DFT results

a (001) superlattice of rutile TiO2 and SiO2, 3 and 3 cation planes in turn, stress-free, space group Amm2, the ideal rutile cell's axes a ≤ b, single domain at 0 K and fixed strain by PBEsol (remark: the same calculation in r2SCAN+rVV10 missed its lab check; the cell is polar, so this may be a frozen ferroelectric's response; undoped rutile TiO2 comes out much too soft) → mean out-of-plane relative permittivity over a field sweep of ±1 MV cm⁻¹ 22.6, field-induced out-of-plane polarization at 1 MV/cm 1.91 μC/cm2, energy storage density at 1 MV/cm perpendicular to the layers 0.96 J/cm³
Cl atom transfer from adsorbed RuCl3 to the Al-terminated RuAl(100) surface, leaving RuCl2* by rev-vdW-DF2 (remark: this method puts whole depositions too far uphill; a bond is so stretched that an adsorbate may be little more than its pieces) → Δ_rE for separately adsorbed species -0.58 eV
rutile cell of 8 TiO2 formula units in which 3 Ga and 3 Ta occupy Ti sites, single quasirandom supercell relaxed to zero stress, Imm2, referred to the ideal rutile cell with a ≤ b by PBEsol on r2SCAN+rVV10 geometries (remark: this method missed its lab check) → aa component of the electronic dielectric tensor 5.48, high-frequency relative permittivity ε_∞ in the b direction 5.48, optical dielectric constant along the c axis 5.93
process HF + SiF(OSiH3)3 → SiF2(OSiH3)2 + SiH3(OH) in the aqueous phase, purely implicit solvation in pure water, undissociated molecules at 1 M by ωB97M-V/C-PCM//B3LYP-D4 (remark: checked against only a few measurements) → free energy of reaction ΔG_r (T = 25 °C) -20.4 kJ/mol
CH2CHCCH/Mo(110) adsorption system by detailed balance with unit sticking on optB88-vdW//rev-vdW-DF2 (remark: the same calculation in rev-vdW-DF2 missed its lab check on binding energies) → log10 of the rate constant for desorption in s⁻¹ at 200 °C -30.2, log10 of the rate constant for desorption in s⁻¹ at 300 °C -21.5, log10 of the rate constant for desorption in s⁻¹ at 400 °C -15.5
single Rh atom adsorbed on graphene by PBEsol (remark: the same calculation in r2SCAN+rVV10 missed its lab check on metal adatoms) → atomic adsorption energy with respect to the isolated atom (negative means binding) -2.340 eV
decomposition of adsorbed Hf(HI)(NH) to adsorbed Hf(NH) and adsorbed HI on Hf/N-terminated HfN(100) by harmonic transition-state theory on r2SCAN+rVV10//rev-vdW-DF2 (remark: the same calculation in rev-vdW-DF2 missed its lab check on barriers; the program warned about an electronic state; freeing the products takes more than this barrier; a reactant or product has no intact minimum; further bonds break past the saddle) → log₁₀ of the forward rate constant k_f (s⁻¹) at 200 °C 6.1, log₁₀ of the forward rate constant k_f (s⁻¹) at 300 °C 7.3, log₁₀ of the forward rate constant k_f (s⁻¹) at 400 °C 8.0
W-doped Σ5 (001) twist grain boundary in fcc Rh, solute coverage of one atom per 0.72 nm² by RPBE (remark: only its sign in r2SCAN was checked against measurements) → Rice-Wang embrittlement energy per solute atom, signed negative for embrittlers and positive for cohesion enhancers, solute at its lowest-energy site on either fracture surface -0.22 eV
yttrium and cerium co-doped monoclinic HfO2 (P21/c) on 12.5% and 6.25% of cation sites respectively, with 3.12% of O sites vacant for charge compensation, unstressed, disorder represented by a single Hf26Y4Ce2O62 quasirandom cell by LDA (remark: not checked against measurements) → average high-frequency dielectric constant ε_∞ 4.97
amorphous InGaZnO4 (a-InGaZnO4), In atom (neighbours O at 2.10, 2.11, 2.18, 2.20 and 2.20 Å; nearest metal Zn at 3.28 Å), pristine structure from quench run 1 by r2SCAN (remark: not checked against measurements; a learned potential made the glass) → In 1s binding energy shift in the initial-state approximation, relative to the In mean in the pristine film 0.52 eV
bare Cu(111), reaction [C4H9S]* + Si2Cl6 → Cl* + [C4H9S]Si(SiCl3)Cl2 at a full inhibitor layer of butanethiol (bound by BuSH → C4H9S* + ½ H2; 6.1 per nm²), 1.48 nm² cell, gas at 10 Pa by transition-state theory on r2SCAN+rVV10 (remark: not checked against measurements; a surface atom is drawn up, over an unknown barrier; an inhibitor lifts off the surface, over an unknown barrier; from a constrained structure, not a true saddle; with estimated vibrations) → log₁₀ of the Arrhenius prefactor for the surface reaction starting from the adsorbed state, in s⁻¹, at 400 °C 13.0, log10 of the surface reaction rate constant relative to the adsorbed state, k in s⁻¹, T = 400 °C -11.8
gaseous SnBrI2, name: bromodiiodotin by ωB97M-V//ωB97X-D3(BJ) (remark: not checked against measurements; probably a little low, as the bonds to iodine come out too short) → VEA 3.19 eV, vertical electron detachment energy of the anion 4.17 eV
amorphous In-Zn-O with In:Zn = 2:1, O atom (bonded to 1 In and 3 Zn; 3.89 Å from the defect) at an O vacancy (charge +2; the missing O was bonded to 1 In and 3 Zn; nearest metals Zn at 2.0 Å, Zn at 2.0 Å, Zn at 2.3 Å, In at 2.7 Å and In at 3.3 Å) by LAK on r2SCAN geometries (remark: such values missed their lab check; a learned potential made the glass) → ¹⁷O QCC (C_Q) -1.02 MHz
an adlayer of atomic Ta on Si-terminated TaSi2(10-12), 1.53 nm² cell by rev-vdW-DF2 (remark: the surface itself rearranges; may be far too high, as forms that rebuild the surface were set aside) → WF at 17.0 per nm² 4.29 eV, Δq_Bader per adsorbate (mean, negative for electron gain) at 17.0 nm⁻² 0.27 e, WF at 17.7 per nm² 4.36 eV, Δq_Bader per adsorbate (mean, negative for electron gain) at 17.7 nm⁻² 0.24 e
regular Si-Si bond with added H and NH2 near the interface of SiO2 on Si(001) (model 2), at a depth of 1.9 Å in the Si from interface 1 by r2SCAN (remark: one site in one model; this method missed its lab check) → equilibrium N-H bond length, charge state 0 1.015 Å, harmonic-approximation N-H stretch wavenumber ν̃ at q = 0 3511 cm^-1, anharmonic N-H stretch LVM frequency, charge state 0 3367 cm^-1, harmonic ν̃(N–D) for defect charge 0 2565 cm^-1, anharmonic N-deuterium stretching vibrational frequency in the 0 charge state 2488 cm^-1
HCHO/Pt(111) adsorption system by RPBE//rev-vdW-DF2 (remark: the same calculation in rev-vdW-DF2 missed its lab check) → adsorption energy (negative values indicate binding) 0.12 eV, formation energy E_f with respect to gaseous CH4, H2O and H2 2.49 eV